DFT results

Y<sub>6</sub>C<sub>2</sub>PS<sub>3</sub> (010) (C2/m) (5.6 Å film) was studied in HSE06, where its density of states N(E) averaged over approximately E<sub>F</sub> ± 0.2 eV equals 0.190 states/eV per atom.